{"formula": "MnNi3", "case": "(111) film, about 8 Å thick", "xc": "WC", "work function Φ [eV]": 4.80}
{"formula": "YCuAs2", "sg": "P4/nmm", "xc": "DFT-PBEsol", "ΔE_f [eV per atom]": -0.87}
{"formula": "NiAs-type PtSb", "sg": "P63/mmc", "case": "(11-20) surface, 8.5 Å film", "xc": "DFT-PBE", "work function Φ [eV]": 4.63}
{"formula": "orthorhombic ordered SnS1.5Te0.5", "sg": "Ima2", "case": "neutral interstitial O (O(i)), 24-atom simulation cell, with respect to the elemental phases", "xc": "DFT-PBEsol", "E_f [eV]": -1.48}
{"formula": "hexagonal TaTe4W", "sg": "P-6m2", "case": "Sb incorporated on the W sublattice (Sb(W)), sublattice concentration 1/4", "xc": "rev-vdW-DF2", "electronic density of states near the Fermi level (within about 0.4 eV) [states/eV per atom]": 0.598}
{"formula": "orthorhombic Ca2F6Sr", "sg": "Immm", "case": "(110)-oriented surface, 9.8 Å slab", "xc": "HSE06@PBE", "ionisation energy [eV]": 9.65}
{"formula": "tetragonal NiSnTe4Tl2", "sg": "I-42m", "case": "(100)-oriented surface, 8.4 Å slab", "xc": "DFT-PBEsol", "surface energy per unit area [J/m^2]": 0.26}
{"formula": "tetragonal LaPd2Sb2", "sg": "P4/nmm", "case": "Pb incorporated on the Sb sublattice (Pb(Sb)) (4-fold site), 12.5% Pb doping", "xc": "WC", "electronic density of states near the Fermi level (within about 0.4 eV) [states/eV per atom]": 0.458}
{"formula": "trigonal ordered Mg0.5Cd0.5S0.5Se0.5", "sg": "P3m1", "case": "(11-20)-oriented surface, 8.3 Å slab", "xc": "MS2", "calculated lowest direct bandgap [eV]": 2.539}
{"formula": "orthorhombic CN2NbZr2", "sg": "Imm2", "case": "(010)-oriented surface, 9.1 Å slab", "xc": "optB88-vdW", "electronic density of states near the Fermi level (within about 0.2 eV) [states/eV per atom]": 0.355}
{"formula": "monoclinic Au2Cu3", "sg": "C2/m", "xc": "PET-OMat-S (machine-learned potential)", "lowest zone-center optical phonon frequency (negative if imaginary) [cm⁻¹]": 65.05}
{"formula": "trigonal HfO8SnTi2", "sg": "P3m1", "xc": "DFT-HSE06", "calculated energy band gap [eV]": 5.37}
{"formula": "ceria (CeO2)", "sg": "Fm-3m", "case": "Cl incorporated on the O sublattice (Cl(O)), sublattice concentration 1/16", "xc": "DFT-PBE", "total spin moment m_s of the cell [μ_B]": 1, "largest local spin magnetic moment μ_spin [μ_B]": 0.149}
{"formula": "monoclinic HfSSe", "sg": "C2/m", "case": "sheet, thickness of 2 layers", "xc": "PBE+D3(BJ)", "ionisation energy [eV]": 5.67}
{"formula": "A15 GeNb3", "case": "neutral interstitial H (H(i)), 32-atom supercell, Ge-rich conditions", "xc": "SevenNet-0 (machine-learned potential)", "E_f [eV]": -0.58}
{"formula": "trigonal Ni2Pd", "sg": "P-3m1", "case": "(10-10)-oriented surface, 6.9 Å slab", "xc": "DFT-PBE", "surface energy per unit area [J/m^2]": 1.76}
{"formula": "Cs2MnF6", "sg": "Fm-3m", "case": "neutral F vacancy, 36-atom cell", "xc": "DFT-PBEsol", "total spin moment m_s of the cell [μ_B]": 13, "largest local spin magnetic moment μ_spin [μ_B]": 3.488}
{"formula": "nickeline (AsNi)", "sg": "P63/mmc", "case": "(11-20)-oriented surface, 5.4 Å slab", "xc": "DFT-r2SCAN", "electronic density of states near the Fermi level (within about 0.4 eV) [states/eV per atom]": 0.584}
{"formula": "alpha-NiS", "sg": "P63/mmc", "case": "(10-10) surface, 8.8 Å film", "xc": "DFT-PBEsol", "surface energy per unit area [J/m^2]": 0.64}
{"formula": "trigonal ClPZr", "sg": "P3m1", "case": "sheet, thickness 1 layer", "xc": "PBE+D3(BJ)", "remark": "doubtful", "ionisation energy [eV]": 5.80}
{"formula": "trigonal AsB4N2P", "sg": "P3m1", "xc": "DFT-PBE", "electronic density of states near the Fermi level (within about 0.2 eV) [states/eV per atom]": 0.063, "Voigt–Reuss–Hill shear modulus [GPa]": 134.7, "VRH Young's modulus [GPa]": 328.7, "C11 [GPa]": 342.7, "C12 [GPa]": 128.5, "C13 [GPa]": 62.21}
{"formula": "orthorhombic Al4CuW", "sg": "Cmme", "case": "Li incorporated on the Cu sublattice (Li(Cu)), sublattice concentration 1/6", "xc": "DFT-PBE", "remark": "doubtful: it includes the strain energy of another functional's geometry", "ΔE_sub [eV]": 0.36}
{"formula": "orthorhombic Cl5KSn2", "sg": "Fmmm", "case": "neutral Cl-site vacancy (V(Cl)) (4-fold site), 32-atom simulation cell, with respect to the elemental phases", "xc": "PET-OMat-S (machine-learned potential)", "remark": "doubtful", "E_f [eV]": 2.93}
{"formula": "trigonal ordered AlAs0.5Sb0.5", "sg": "P3m1", "xc": "PET-OMAD-S (machine-learned potential)", "Voigt–Reuss–Hill shear modulus [GPa]": 29.38, "VRH Young's modulus [GPa]": 75.21, "C11 [GPa]": 96.88, "C12 [GPa]": 39.69, "C13 [GPa]": 31.26, "C33 [GPa]": 115.0}